Task: estimate the PET-OMAD-S (machine-learned potential) result for zinc-blende indium(III) phosphide (+3.6% [110]/[001] shear strain).
Answer: lowest Γ-point phonon frequency excluding acoustic modes (imaginary reported as negative) 292.0 cm-1

Q: What does PET-OMAD-S (machine-learned potential) give for trigonal MgCd5S3Se3 (P3m1)?
A: The lowest Γ-point phonon frequency excluding acoustic modes (imaginary reported as negative) is 22.48 cm-1.

Task: estimate the DFT (PBE) result for scheelite-type potassium tetraoxotechnetate(VII) (at 3 GPa).
Answer: lowest Γ-point phonon frequency excluding acoustic modes (imaginary reported as negative) 73.63 cm-1

Q: What does DFT (PBEsol) give for a two-dimensional crystal of GeBi2Te4 (in-plane ε_xx = ε_yy = +2%)?
A: The lowest Γ-point phonon frequency excluding acoustic modes (imaginary reported as negative) is 28.34 cm-1.